DFT results

RPBE at r2SCAN's lattice predicts that N on O's site next to P on Si's site in HfSiO4 in I41/amd (charge +1, Cs symmetry) has a ⟨d(P–O)⟩ over 3 O neighbors of the defect P of 1.550 angstrom and a N–P bond length at the defect of 1.624 angstrom.